Computed values

Q: What does CCSD(T)//ωB97X-D3(BJ) give for the gas-phase dissociative electron attachment e⁻ + MgCl(NMe2) → MgCl⁻ + NMe2 (remark: not checked against measurements)?
A: The Eth (thermochemical, 0 K) is 1.35 eV.

Q: What does B2GP-PLYP-D3(BJ)//ωB97X-D3(BJ) give for gas-phase CO⁺ formation via e⁻ + W(CO)2(N2) → W(CO)(N2) + CO⁺ + 2e⁻ (remark: not checked against measurements; a ground state's spin is unsure)?
A: The Eth (thermochemical, 0 K) is 17.35 eV.

Task: estimate the CCSD(T)//ωB97X-D3(BJ) result for the gas-phase dissociative ionization e⁻ + InF2Cl → InFCl + F⁺ + 2 e⁻ (remark: not checked against measurements).
Answer: Eth (thermochemical, 0 K) 21.82 eV

Task: estimate the B2GP-PLYP-D3(BJ)//ωB97X-D3(BJ) result for the gas-phase dissociative electron attachment e⁻ + AlMe3(OH2) → AlMe2(OH2) + CH3⁻ (remark: not checked against measurements).
Answer: Eth (thermochemical, 0 K) 3.65 eV